Calculated properties

Crystal  Space group  System  Theory  Result
B1 hafnium(III) nitride  -  cell parameters taken from ScN  DFT (PBEsol)  mean distance to the nearest neighbour 2.236 Å; mean distance from the Hf site to its 6 nearest neighbours 2.236 Å
germanium(II) sulfide (GeS)  -  two-dimensional crystal, isotropic in-plane strain of -1%  DFT (PBE)  mean distance to the nearest neighbour 2.425 Å; height between the outermost atoms 2.568 Å; shortest distance from S to its first shell of neighbours 2.425 Å; longest distance from S to its first shell of neighbours 2.461 Å
titanium disulphide (TiS2)  P-3m1  (0001)-plane biaxial strain: +3%, cell clamped out of plane  PBE+D3(BJ)  mean distance to the nearest neighbour 2.435 Å; shortest distance from Ti to its first shell of neighbours 2.435 Å; longest distance from Ti to its first shell of neighbours 2.435 Å
HfTi3Si4  Pmmm  -2.25% strain along [001], no Poisson relaxation  DFT (PBEsol)  mean distance to the nearest neighbour 2.591 Å; shortest distance from Si to its first shell of neighbours 2.562 Å; longest distance from Si to its first shell of neighbours 2.875 Å
Ge3Si  P3m1  (0001)-plane biaxial strain: -2.25%, cell clamped out of plane  DFT (PBEsol)  mean distance to the nearest neighbour 2.388 Å; shortest distance from Ge to its first shell of neighbours 2.385 Å; longest distance from Ge to its first shell of neighbours 2.445 Å
Sc2SeTe2  -  two-dimensional crystal, uniaxial ΔL/L_0 = -2.4% along the in-plane direction orthogonal to a shortest lattice vector  DFT (PBEsol)  mean distance to the nearest neighbour 2.748 Å; height between the outermost atoms 6.710 Å; shortest distance from Sc to its first shell of neighbours 2.598 Å; longest distance from Sc to its first shell of neighbours 3.000 Å; transverse strain in the plane 0.628 %
scandium(III) nitride (ScN)  P6_3/mmc  applied [0001]–[1-100] shear of +1.12%  DFT-LDA  mean distance to the nearest neighbour 2.117 Å; shortest distance from N to its first shell of neighbours 2.117 Å; longest distance from N to its first shell of neighbours 2.211 Å
beta-YPS  -  (100)-plane biaxial strain: +1.6%, cell clamped out of plane  DFT (PBE)  mean distance to the nearest neighbour 1.770 Å; shortest distance from Y to its first shell of neighbours 2.286 Å; longest distance from Y to its first shell of neighbours 2.353 Å
Cd2PI  R3m  (0001)-plane biaxial strain: -1.5%, cell clamped out of plane  PBE+D3(BJ)  mean distance to the nearest neighbour 2.589 Å; shortest distance from Cd to its first shell of neighbours 2.448 Å; longest distance from Cd to its first shell of neighbours 2.489 Å
Hf3ZrN2  Amm2  +1.5% biaxial strain in the (100) plane, other dimensions held  DFT (PBE)  mean distance to the nearest neighbour 2.259 Å; shortest distance from N to its first shell of neighbours 2.241 Å; longest distance from N to its first shell of neighbours 2.312 Å
Bi3Sb5  R3m  +1.5% biaxial strain in the (0001) plane, other dimensions held  DFT (PBEsol)  mean distance to the nearest neighbour 2.979 Å; shortest distance from Sb to its first shell of neighbours 2.942 Å; longest distance from Sb to its first shell of neighbours 3.484 Å
K2HgSnBr6  P4/mmm  cell parameters taken from K2HgSnCl6  DFT (PBE)  mean distance to the nearest neighbour 2.906 Å; mean distance from the Br site to its 2 nearest neighbours 2.725 Å
K2AgMnF6  Fm-3m  on the lattice of Rb2AgMnF6  DFT (PBEsol)  mean distance to the nearest neighbour 2.203 Å; mean distance from the K site to its 12 nearest neighbours 3.036 Å
ZrTi2Mo2N5  C2/m  (001)-plane biaxial strain: -3%, cell clamped out of plane  DFT (PBE)  mean distance to the nearest neighbour 2.059 Å; shortest distance from Mo to its first shell of neighbours 2.058 Å; longest distance from Mo to its first shell of neighbours 2.295 Å
Pb2GeSi  R3m  cell parameters taken from Sn2GeSi  DFT (PBEsol)  mean distance to the nearest neighbour 2.608 Å; mean distance from the Pb site to its 4 nearest neighbours 2.620 Å
WMoS4  P-3m1  +1.5% biaxial strain in the (0001) plane, other dimensions held  PBE+D3(BJ)  mean distance to the nearest neighbour 2.414 Å; shortest distance from W to its first shell of neighbours 2.417 Å; longest distance from W to its first shell of neighbours 2.418 Å